First-principles data

SCAN run on YSc2In2N5 in Amm2 (remark: doubtful: it includes the strain energy of another functional's geometry) finished: relative energy vs. I4mm ordering = -0.636 meV/atom
PBEsol run on orthorhombic SrYCoO4 in No. 65, ordered Amm2 structure with 67% unlike-atom pairs finished: relative energy vs. I4mm ordering = 16.86 meV/atom